tetragonal CaAgIn6 (space group #123) | DFT-r2SCAN | ε1 at 633 nm: -12 | ε″(633 nm): 28